Computed values

formula & space group & case & method & result \\
\hline
V3Cr2Ru & P4/mmm, #123 & - & r2SCAN+rVV10 & DOS near E_F (about ±0.2 eV) 0.671 states/eV per atom \\
MnAl & - & (100) film, about 8 Å thick (on the ordered crystal's own axes), with Ga for the outermost Al & DFT-LDA & DOS near E_F (about ±0.2 eV) 0.803 states/eV per atom; spin polarization around the Fermi energy -32.92 %; highest spin moment of any atom 2.564 μB \\